DFT results

| formula | case | method | remark | impurity-induced excess boundary resistance (resistance × area) [fΩ m²] | specific resistance (resistance × area) [fΩ m²] | average reflection probability R [%] | area-normalized Landauer conductance [×10¹⁵ S/m²] |
|---|---|---|---|---|---|---|---|
| Ti at the Σ11 [1-10] symmetric tilt grain boundary with (332) boundary plane in fcc Cu | solute in place of Cu, solute density per area 3.34 nm⁻² | LAK + Landauer transport | the same calculation in r2SCAN missed its lab check on pure metals' clean boundaries; may not be converged | 0.232 | 0.419 | 31.9 | 0.7630 |
| Σ3 (111) symmetric tilt grain boundary about the [1-10] axis in CsCl-type NiAl, with Sn substituting for Ni | areal solute density 1.76 atoms/nm² | PBEsol + Landauer transport | the same calculation in r2SCAN missed its lab check on pure metals' clean boundaries; may not be converged | 0.124 | 0.803 | 46.6 | 0.5798 |
| N at the Σ3 (111)[1-10] symmetric tilt grain boundary (coherent twin) in fcc Ir | interstitial, 1.3 solute atoms per nm² | r2SCAN + Landauer transport | this method missed its lab check on pure metals' clean boundaries; may not be converged | 0.0792 | 0.177 | 25.1 | 1.417 |
| Ag at the (11-23)[1-100] symmetric tilt grain boundary in hcp Ru | substituting for Ru, 1.21 solute atoms per nm² | PBEsol + Landauer transport | the same calculation in r2SCAN missed its lab check on pure metals' clean boundaries; may not be converged | 0.020 | 0.668 | 53.6 | 0.8027 |